First-principles data

Q: What does MACE-MPA-0 (machine-learned potential) give for InGa3PSb3 [No. 6]?
A: The average volume per atom is 29.0 A^3/atom.

Task: estimate the PET-OMat-S (machine-learned potential) result for CuGaSSe [No. 156].
Answer: average volume per atom 21.3 A^3/atom

Q: What does LAK give for AlGaPAs [No. 26] (remark: doubtful: it includes the strain energy of another functional's geometry)?
A: The Al2PAs–Ga2PAs mixing energy (Pmc21 endmembers as reference) is 2.098 meV/atom.

Q: What does MS2 give for Co5Pt4Pd [P4/mmm]?
A: The mean density of states in a window of roughly ±0.4 eV centred on EF is 0.697 states/eV per atom, the spin polarization ratio near the Fermi energy is -39.60 % and the largest atomic spin magnetic moment is 1.968 Bohr magnetons.